| formula | space group | method | remark | energy of mixing from AgBr and CsBr in the Fm-3m structure [meV/atom] |
|---|---|---|---|---|
| CsAgBr2 | P4/mmm, No. 123 | r²SCAN+D3(BJ) | doubtful: it includes the strain energy of another functional's geometry | 292.1 |
| Cs3AgBr4 | Pm-3m, No. 221 | DFT-r2SCAN | doubtful: the cell and its end members may not have kept one structure | 174.6 |